Simulation summary

ωB97M-V//r2SCAN+rVV10 predicts that the ligand transfer F* + TiCl4 → Cl* + TiFCl3, which hands Cl to a top Sc atom (originally bonded to 5 F; already with 1 Cl in place of as many F) on (100) ScF3 at the fivefold site (lateral cell area of 1.62 nm²) (remark: not checked against measurements; other bonds change too) has an energy of the separated products relative to the separated reactants of -0.02 eV.
PBEsol predicts that fcc Cu Σ5(310)[001] STGB (Ti on a host site at the boundary) (0 K tensile test normal to the GB at fixed cross section, one Ti solute per 0.20 nm² of GB, bicrystal model with 40 sites, 3.6 Å smallest width and 12 Å GB spacing, elongation relative to the clean bicrystal, tension positive) (remark: not fully relaxed) has a normal stress σ_n (ε = 24%) of 14.7 GPa.
LDA on r2SCAN+rVV10 geometries gives a shorted capacitor of polar (Pca21) Hf0.5Zr0.5O2 (001) between N-ended TiN(111) electrodes (10 cation planes thick, ordered alloy, rock-salt TiN strained to fit the film, abrupt single-domain model, polarization counted from cubic fluorite) (remark: the same calculation in r2SCAN+rVV10 missed its lab check; an electrode reconstructed; includes any change in the interface's bonding) a change in electron barrier height on polarisation reversal (pointing away from the electrode minus towards it) of -1.52 eV.
r²SCAN predicts that Sb diffusing interstitially in cubic O3Y2 (Ia-3) (path: the lowest for long-range travel, charge -1) (remark: a rival form or path lies close; it may have changed its form; not checked against measurements) has an activation energy for migration in the most favorable orientation, (001) biaxial strain of +2% of 1.539 eV.
HSE06 gives Sn on Hf's site next to interstitial O in monoclinic HfO2 (P21/c) (charge +1, spin 1/2, about C1 symmetry, nucleus: O with 1 Sn at 2.05 Å and 2 Hf at 2.07 to 2.15 Å, 3.3 Å from the atom with the most spin) a local p-channel spin population (PAW-sphere projection) of 0.010 electrons.
r²SCAN predicts that an O atom (bonded to 3 In and 1 Zn; 3.17 Å from the defect) at an O vacancy (charge 0; the missing O was bonded to 1 In and 2 Zn; nearest metals Zn at 1.2 Å, In at 1.8 Å, Zn at 2.5 Å, Zn at 3.3 Å and Zn at 3.3 Å) in amorphous In-Ga-Zn-O (In:Ga:Zn = 2:1:3) (remark: not checked against measurements; a learned potential made the glass; with the core hole its sign may differ) has an initial-state contribution to the O 1s binding energy shift from the average over O atoms in the defect-free film of -0.27 eV and an initial-state oxygen 1s core-electron binding energy minus that of the same atom without the defect of -0.12 eV.
r²SCAN gives an unsupported 2.99-nm-thick nanosheet with (0001) faces, made of Al3Cu2 (P-3m1) (30-atomic-layer slab, Al-terminated on both sides, unrelaxed spacing of 0.95 Å to the subsurface Cu layer) (remark: not checked against measurements; magnetic here, unlike the bulk, perhaps spuriously) an E − E_bulk per atom at 0 K of 0.082 eV/atom and a surface excess energy based on nominal area at 0 K of 1.35 J/m^2.
PBEsol on r2SCAN geometries predicts that the Ru(Si) defect in IrSi (Pnma) (chemical-potential range limited by precipitation of the pure elements or by vacancies forming spontaneously, without other compounds as competing phases) (remark: not checked against measurements) has a Ru impurity formation energy in the Ir-rich limit, referenced to bulk Ru of 2.33 eV and a Ru impurity formation energy in the Si-rich limit, referenced to bulk Ru of 3.79 eV.